Crystal, Symmetry, Case, Functional, Remark, min. optical phonon freq. at Γ (imag. as negative) [cm-1]
Ni₄PdMnFe₂, "P4/mmm, tetragonal", -, SevenNet-0 (machine-learned potential), -, 94.43
WYO₄, "I4₁/a, tetragonal", -, PET-MAD-S 1.6 (machine-learned potential), -, 78.47
C₂H₆Zn, "P2₁/c, monoclinic", pressurized to 4 GPa, MACE-MPA-0+D3(BJ) (machine-learned potential), doubtful: it relaxed to a cell whose proportions differ from the given one's by over 8%, 62.34
CoFe₃Hf₄, "P4/mmm, tetragonal", -, DFT-PBEsol, -, 55.94
Ga₂Al₂InN₃As₂, "Cm, monoclinic", -, SevenNet-l3i5 (machine-learned potential), -, 67.30
CrNb₂HfC₄, "C2/m, monoclinic", -, MACE-MPA-0 (machine-learned potential), -, -65.41
W₂ZrC₂, "Immm, orthorhombic", -, DFT-PBEsol, -, 141.6
Cu₂Ni₇, "P3̄1m, trigonal", -, DFT-PBEsol, -, 122.2